Q: What does r²SCAN+rVV10 give for bis(cyclopentadienyl)dihydridomolybdenum adsorbed on a full inhibitor layer of (dimethylamino)trimethylsilane (bound by SiMe3(NMe2) → SiC5H14N* + ½ H2; 2.0 per nm²) on clean tungsten (110) surface (1.48 nm² surface unit cell) (remark: not checked against measurements)?
A: The ΔE<sub>ads</sub> for the molecularly adsorbed state (negative = stable) is -0.62 eV.

Task: estimate the ωB97M-V/C-PCM//B3LYP-D4 result for the aqueous cleavage of the Si-N bond of Si(NH2)F2-NH2 (a cluster model of silicon nitride) by HF with H3O⁺ (3 further explicit waters, etchant at 1 mol/L, its parts already together, associative path) (remark: this method missed its lab check).
Answer: Gibbs free energy at 25 °C of adduct intermediate Int5 referenced to the infinitely separated reactants -127.9 kJ mol⁻¹, Gibbs free energy at 25 °C of the fifth transition structure (breaking Si–N bond) referenced to the infinitely separated reactants -66.2 kJ mol⁻¹ and product-complex free energy at 25 °C, referenced to the free reactants -158.1 kJ mol⁻¹

Task: estimate the r²SCAN-D4//ωB97X-D3(BJ) result for the formation of MoO<sub>2</sub>(SiBrCl<sub>2</sub>)Br from MoO<sub>2</sub>Br<sub>2</sub> and SiCl<sub>2</sub> via gas-phase insertion (remark: the same calculation in ωB97M-V missed its lab check on transition metals' reaction enthalpies; a species has a lower, rearranged form).
Answer: molar reaction enthalpy Δ<sub>r</sub>H at T = 298 K -112.8 kJ mol⁻¹

Q: What does r²SCAN+rVV10 give for the reaction O-[C3H9Si]* + Mo(NtBu)2(NMe2)2 → O-Mo(NtBu)2(NMe2)* + [C3H9Si]NMe2 (Mo(NtBu)2(NMe2)2 = bis(tert-butylimido)bis(dimethylamido)molybdenum) at a full inhibitor layer of (dimethylamino)trimethylsilane (bound by SiMe3(NMe2) + H* → SiC3H9* + C2H7N; 2.8 per nm²), less one molecule per cell, on OH-terminated amorphous SiO<sub>2</sub> (4.1 OH nm⁻²) (1.45 nm² surface unit cell) (remark: an unconfirmed saddle; one patch of a glass that a learned potential made; the slab has a lower form)?
A: The d(Si–N) of the reacting pair at the TS is 2.41 Å, the d(Mo–O) of the reacting pair at the TS is 3.65 Å, the d(Si–O) of the reacting pair at the TS is 1.75 Å and the d(Mo–N) of the reacting pair at the TS is 2.07 Å.

Task: estimate the RPBE//r²SCAN+rVV10 result for the removal of one surface atom as TiCl(g) on TiN(100) surface carrying 2.8 adsorbed chlorine atoms per nm², with no adsorbates beforehand (surface unit cell of 0.71 nm²) (remark: not checked against measurements; an upper bound).
Answer: E<sub>rem</sub>, lowest value among the sites found, any ligands sourced from the surface 6.72 eV

Q: What does optB88-vdW//rev-vdW-DF2 give for adsorbed CH<sub>3</sub> on the Al/Ni-terminated (110) surface of NiAl (0.94 nm² surface supercell) (remark: not checked against measurements; lies above a mixture of thinner and denser layers in rev-vdW-DF2)?
A: The E<sub>ads</sub> per adsorbate at 3.2 nm⁻² (average, negative = bound) is -1.65 eV, the E<sub>ads</sub> per adsorbate at 5.3 nm⁻² (average, negative = bound) is -1.68 eV and the E<sub>ads</sub> per adsorbate at 6.4 nm⁻² (average, negative = bound) is -1.68 eV.

Task: estimate the r²SCAN molecular dynamics result for a PKA on the Si sublattice of Si (silicon) (Fd-3m, No. 227) (E<sub>PKA</sub> = 20.6 eV, one run, T = 0 K, 144 atoms, CN = 4 (Si), initial velocity along [-0.17 -0.23 1], 39° off the PKA→bonded neighbor vector, impact parameter b = 1.5 Å to Si 1.8 Å ahead).
Answer: kinetic energy of the primary knock-on atom at 37.35 fs 6.15 eV, kinetic energy of the primary knock-on atom at 56.64 fs 0.53 eV and kinetic energy of the primary knock-on atom at 84.35 fs 0.26 eV

Q: What does harmonic transition-state theory on RPBE//rev-vdW-DF2 give for the reaction Al(CH3CH(CH2)CH3)3Cl* + Cu* → Al(CH3CH(CH2)CH3)2Cl* + Cu(CH3CH(CH2)CH3)* on Al-terminated θ-CuAl2(001) (remark: the saddle is only one stage's, and another may be higher; DFT didn't follow the whole path; the saddle is mainly another motion than the bond's breaking)?
A: The log10 of the reverse rate coefficient in s⁻¹ per surface site at 300 °C, for unit coverages of the reacting species is 4.7.

Task: estimate the RPBE ΔSCF on r²SCAN+rVV10 geometries result for a C atom (in C2H6AlCl; bonded to 3 H and Al, and to Ti of the surface; one of 2 alike) of reacted AlMe2Cl (inserted into a surface bond) on bare (001) surface of C54-TiSi<sub>2</sub> (0.64 nm⁻² coverage) (remark: not checked against measurements; the thin slab distorts; the surface is metastable, as it has a lower form; other products may be lower).
Answer: C 1s core-level shift with respect to C bound to 3 H and Al in gaseous dimethylaluminum chloride, after addition of the adsorbate-free surface work function -2.20 eV

Task: estimate the transition-state theory on rev-vdW-DF2//r²SCAN+rVV10 result for the reaction SiH2Cl2(g) → SiHCl2* + H* (dissociative adsorption) at the two atoms of one dimer (bare Si and bare Si) on bare Si(001)-2×1 surface with one Sn atom buried just below the reaction site (surface cell area 2.36 nm²) (remark: r2SCAN+rVV10 missed its lab check on barriers).
Answer: lg(r/s⁻¹) per free surface site, gas → TS, 1 Torr, 400 °C 1.7, lg(r/s⁻¹) per free surface site, gas → TS, 1 Torr, 600 °C 1.6, lg(r/s⁻¹) per free surface site, gas → TS, 1 Torr, 800 °C 1.7, lg(r/s⁻¹) per free surface site, gas → TS, 1 Torr, 1000 °C 1.7, log10 of the rate constant in s⁻¹ from the adsorbed state at 400 °C 10.7 and log10 of the rate constant in s⁻¹ from the adsorbed state at 600 °C 11.1

Task: estimate the rev-vdW-DF2 result for Co(CH<sub>2</sub>CHCH<sub>2</sub>)(CO)* → Co(CO)* + CH<sub>2</sub>CHCH<sub>2</sub>* on Co/Si-terminated CoSi(100) (remark: the saddle has no imaginary mode on a rigid slab).
Answer: Co–C distance in the transition state, breaking bond 3.09 Å, total net Bader charge of the adsorbed species in the TS geometry -0.77 e and zero-point energy correction to the forward activation energy 0.01 eV

Task: estimate the CCSD(T)//PBE0-D3(BJ) result for the gas-phase reaction Si(vinyl)F3 → SiF3 + vinyl (remark: not checked against measurements).
Answer: bond dissociation enthalpy at 298 K 451.9 kJ mol⁻¹

Q: What does PBEsol ΔSCF on HSE06 geometries give for a Si atom (bonded to 1 H at 1.46 Å and 3 O at 1.61 to 1.62 Å; bonded to the added H; 2.9 Å into the amorphous SiO2 from the SiO2/HfO2 interface nearest the channel's upper face) at interstitial H (charge -1; 2.2 Å into the amorphous SiO2 from the Si/SiO2 interface at the channel's upper face) in a stack of HfO2/SiO2 on Si(001) (remark: atoms' shifts narrowly missed their lab check; one small model of the interface; includes a wider rearrangement of the stack; the frozen core made Si's shifts 12% too large in test molecules)?
A: The Si 2p core-level shift relative to the same atom in the defect-free structure is -0.33 eV, the initial-state contribution to the Si 2p core-level shift relative to the same atom without the defect is -0.36 eV and the final-state contribution to the Si 2p core-level shift relative to the same atom without the defect is 0.03 eV.

Task: estimate the LAK on r²SCAN geometries result for Sn-substituted Si<sub>3</sub>Ge (P-4m2, 0.694% of Si atoms replaced, dopant density 2.5×10²⁰ cm⁻³) (ordered alloy, periodic array of neutral dopants, site beside 2 Si and 2 Ge, at the undoped r2SCAN lattice, site symmetry mm2, no spin-orbit coupling) (remark: not checked against measurements; another form is close in energy, and other methods may prefer it).
Answer: energy of the conduction valley at 0.33 of the way from Γ to Z relative to the band edge (undoped host) 0.156 eV and change on doping in the energy of the conduction valley at 0.33 of the way from Γ to Z relative to the band edge -0.001 eV

Task: estimate the r2SCAN result for Zn at a Σ = 7 (321)[-111] symmetric tilt boundary in BCC Mo (site of lowest segregation energy, one solute atom per 0.93 nm²).
Answer: d<sub>min</sub>(Zn-Mo) at the Zn solute 2.55 Å, Bader charge of the Zn solute -0.35 e and V<sub>Vor</sub>(Zn solute) 15.3 Å3

Task: estimate the rev-vdW-DF2 result for subsurface interstitial H under the Si-terminated tetragonal WSi2(112) surface (the most weakly bound atom of an adsorbed layer of 9.7 H atoms/nm² (8 per cell), with the others left on the surface, most stable site up to 2.15 Å deep) (remark: this method missed its lab check on pure metals).
Answer: energy referenced to hydrogen adsorbed on the surface 1.16 eV

Q: What does r2SCAN give for an O atom (bonded to 4 Zn; 3.35 Å from the defect) at an O vacancy (charge +2; the missing O was bonded to 1 Ga and 2 Zn; nearest metals Zn at 2.3 Å, Zn at 2.6 Å, Zn at 2.7 Å, Zn at 2.7 Å and Ga at 3.1 Å) in amorphous Ga-Zn oxide (Ga:Zn = 1:5) (remark: such values missed their lab check; a learned potential made the glass; includes a lasting rearrangement of the glass)?
A: The ¹⁷O quadrupole coupling constant (C_Q) is 2.47 MHz and the asymmetry parameter η of the electric field gradient tensor is 0.83.

Task: estimate the transition-state theory on HSE06-D3(BJ)//r²SCAN+rVV10 result for tetrakis(dimethylamido)molybdenum adsorbed on a full inhibitor layer of acetic acid (bound by AcOH + NH2* → C2H3O2* + NH3; 4.3 per nm²) on amorphous Si3N4 with 4.3 NH2 and 4.3 NH per nm² (1.16 nm² cell, gas at 10 Pa) (remark: not checked against measurements; one patch of a glass that a learned potential made; the slab has a lower form; with estimated vibrations).
Answer: log10 θ<sub>mol</sub>,eq (fractional, non-reactive) at 250 °C -8.5

Task: estimate the a collision-limit estimate on r²SCAN-D4//PBE0-D3(BJ) with Lindemann falloff result for the gas-phase reaction Al(C2H5)2Br → Al(C2H5)(CH2)Br + CH3 (remark: not checked against measurements).
Answer: log10(k<sub>max</sub> / s⁻¹) at 300 °C in 100 Pa N<sub>2</sub>, with k<sub>max</sub> an upper bound on the rate constant -9.2

Q: What does optB88-vdW//rev-vdW-DF2 give for dissociation of adsorbed cyclo[CH<sub>2</sub>CH<sub>2</sub>CH<sub>2</sub>CH<sub>2</sub>CH<sub>2</sub>CH<sub>2</sub>CHCH] into cyclo[CH<sub>2</sub>CH<sub>2</sub>CH<sub>2</sub>CHCH<sub>2</sub>CH<sub>2</sub>CHCH]* and H* on Al/Ir-terminated IrAl(110) (remark: the same calculation in rev-vdW-DF2 missed its lab check)?
A: The transition-state energy relative to the adsorbed reactant is 1.35 eV and the energy of the activated complex relative to the reactant in the gas phase is -0.21 eV.

Task: estimate the HISS + one-dimensional multiphonon theory with HSE06 coupling result for the point defect Ir<sub>Ge</sub> in diamond-cubic germanium (Fd-3m, No. 227) (total magnetic moment 1 μB for q = 0 and 0 μB for q = -1) (remark: the spin is unsure; from an extrapolated curve; other routes probably dominate; such values missed their lab check badly, and real capture can be far faster).
Answer: direct NMP hole capture cross section, 300 K, charge state -1 5e-17 cm²

Task: estimate the HSE06 on r²SCAN geometries result for an O atom (bonded to 2 In and 2 Zn; 3.89 Å from the defect) at an O vacancy (charge +2; the missing O was bonded to 3 In; nearest metals In at 2.1 Å, In at 2.2 Å, In at 2.3 Å, In at 3.2 Å and In at 3.3 Å) in amorphous In-Ga-Zn oxide (In:Ga:Zn = 3:1:1) (remark: such values missed their lab check; a learned potential made the glass).
Answer: ¹⁷O quadrupole coupling constant (C_Q) 2.98 MHz

Q: What does transition-state theory on rev-vdW-DF2//r²SCAN+rVV10 give for the reaction SiH3CH3(g) → SiH2CH3* + H* (dissociative adsorption) at the two atoms of one dimer (bare Ge and bare Ge) on Si(001)-(2×1) with all other surface sites capped by H (surface cell area 2.36 nm²) (remark: r2SCAN+rVV10 missed its lab check on barriers)?
A: The log10 of the rate constant in s⁻¹ from the adsorbed state at 800 °C is 9.2 and the log10 of the rate constant in s⁻¹ from the adsorbed state at 1000 °C is 9.7.

Task: estimate the ωB97M-V without VV10//ωB97X-D3(BJ) result for gaseous MnH(CO)5 (name: pentacarbonylhydridomanganese).
Answer: permanent dipole moment 0.36 D

Q: What does HSE06 give for the point defect Os<sub>Hf</sub> in monoclinic hafnium oxide (P2<sub>1</sub>/c, No. 14) (total magnetic moment 2 μB for q = 0 and 1 μB for q = -1) (remark: the host also self-traps holes; such energies were too low in their lab check)?
A: The vertical emission energy for radiative capture of a hole by the defect in charge state -1 is 2.71 eV and the vertical valence-band-to-defect transition energy, initial charge 0 is 4.39 eV.

Task: estimate the dielectric-dependent r²SCAN hybrid on r²SCAN geometries result for the 90° Shockley partial in CdTe (F-43m) (Burgers vector 1/6⟨112⟩, line along ⟨110⟩, glide plane (111), core structure: glide set, unreconstructed, dipole array with cores 22 Å apart) (remark: the same calculation in r2SCAN missed its lab check; the cell has little or no gap, so it may not be converged; the structures' cores lie at unlike spacings).
Answer: core energy relative to the lowest-energy core structure in r2SCAN, average of the Cd and Te cores 0.005 eV/Å

Q: What does r²SCAN+rVV10 give for the reaction Ru(tmm)(CO)3 → Ru(tmm)(CO)2* + CO* (Ru(tmm)(CO)3 = tricarbonyl(trimethylenemethane)ruthenium) at a full inhibitor layer of ethanol (bound by EtOH → C2H5O* + ½ H2; 4.2 per nm²), less one molecule per cell, on bare Pt(111) (1.67 nm² cell)?
A: The net Bader charge of the reacting Ru atom at the TS is 0.70 e and the net Bader charge of the reacting C atom at the TS is 0.78 e.

Task: estimate the transition-state theory on r²SCAN-D4//PBE0-D3(BJ) result for the gas-phase reaction PI3 + NH3 → PI2(NH2) + HI (remark: not checked against measurements; the barrier from the reactants' complex may be much higher).
Answer: log10(k′/s⁻¹), with k′ the pseudo-first-order rate constant at 100 Pa co-reactant and 200 °C 0.0, log10(k′/s⁻¹), with k′ the pseudo-first-order rate constant at 100 Pa co-reactant and 300 °C 0.5 and log10(k′/s⁻¹), with k′ the pseudo-first-order rate constant at 100 Pa co-reactant and 400 °C 0.9

Task: estimate the rev-vdW-DF2//r²SCAN+rVV10 result for CH<sub>4</sub> on bare wurtzite-structured ZnO(10-10) (non-dissociative adsorption, θ = 0.75 nm⁻²).
Answer: adsorption energy E<sub>ads</sub> (negative = exothermic) -0.22 eV

Q: What does RPBE ΔSCF on r²SCAN+rVV10 geometries give for a Cl atom (in Cl2W; bonded to W, and to Si of the surface) of reacted WCl5 (split into Cl2W (on Co and Si), 2 × Cl (on Si) and Cl (on Co and Si)) on clean CoSi<sub>2</sub>(111) surface with Si–Co–Si trilayer termination (0.91 nm⁻² coverage) (remark: its lab check passed, but had no case like this; other products may be lower)?
A: The Cl 2p3/2 XPS peak position on a Fermi-referenced binding-energy scale calibrated with one measured line is 198.64 eV.

Q: What does r²SCAN+rVV10 give for a free-standing (001) slab of monoclinic (P21/c) Hf<sub>0.5</sub>Zr<sub>0.5</sub>O<sub>2</sub> with 2 cation layers (interleaved Hf and Zr atomic planes, adsorbate-free) (remark: not checked against measurements; it may have no barrier to the lower form; only metastable)?
A: The interplanar spacing of cation planes 1 and 2, indexed from the surface with the higher vacuum energy level is 2.618 Å.

Task: estimate the RPBE//rev-vdW-DF2 result for the reaction NH3* → NH2* + H* on Si-terminated tetragonal MoSi2(112) (remark: not checked against measurements).
Answer: reaction energy with each species adsorbed separately -0.58 eV